First-principles data

Task: estimate the DFT (r2SCAN) result for Hf6NiSb2 [P-62m].
Answer: elastic constant (C11) 237 GPa, elastic constant (C12) 91.9 GPa, elastic constant (C13) 86.6 GPa, elastic constant (C33) 199 GPa and elastic constant (C44) 92.5 GPa

Task: estimate the r2SCAN+rVV10 result for InTeCl [P2₁/c].
Answer: elastic constant (C44) 14.2 GPa, elastic constant (C55) 6.4 GPa, elastic constant (C66) 14.7 GPa, elastic constant (C15) -2.6 GPa, elastic constant (C25) -1.4 GPa and elastic constant (C35) -0.7 GPa

Task: estimate the r2SCAN+rVV10 result for the indium telluride In₂Te₃ [Cc].
Answer: elastic constant (C11) 39.8 GPa, elastic constant (C12) 16.3 GPa, elastic constant (C13) 9.7 GPa, elastic constant (C22) 42.8 GPa, elastic constant (C23) 11.6 GPa and elastic constant (C33) 62.0 GPa

Q: What does DFT (r2SCAN) give for Sr₂Fe₂Ge₂N [C2/m]?
A: The elastic constant (C11) is 150 GPa, the elastic constant (C12) is 25.9 GPa, the elastic constant (C13) is 17.5 GPa, the elastic constant (C22) is 127 GPa, the elastic constant (C23) is 42.9 GPa and the elastic constant (C33) is 88.5 GPa.

Q: What does DFT (r2SCAN) give for the lanthanum yttrium silicide LaYSi₃ [Cmcm]?
A: The elastic constant (C11) is 149 GPa, the elastic constant (C12) is 46.5 GPa, the elastic constant (C13) is 66.1 GPa, the elastic constant (C22) is 183 GPa, the elastic constant (C23) is 46.8 GPa and the elastic constant (C33) is 165 GPa.

Task: estimate the DFT (r2SCAN) result for Pt5Al3 [Cmmm].
Answer: elastic constant (C44) 117 GPa, elastic constant (C55) 64.6 GPa and elastic constant (C66) 112 GPa

Task: estimate the DFT (r2SCAN) result for intermetallic Mg₂PdIn [P4/mmm].
Answer: elastic constant (C11) 110 GPa, elastic constant (C12) 35.2 GPa, elastic constant (C13) 57.1 GPa, elastic constant (C33) 72.4 GPa, elastic constant (C44) 38.2 GPa and elastic constant (C66) 43.8 GPa

Task: estimate the DFT (r2SCAN) result for the platinum indium arsenide Pt₈In₂As [P4/mmm].
Answer: elastic constant (C11) 280 GPa, elastic constant (C12) 189 GPa, elastic constant (C13) 175 GPa, elastic constant (C33) 282 GPa, elastic constant (C44) 75.3 GPa and elastic constant (C66) 96.1 GPa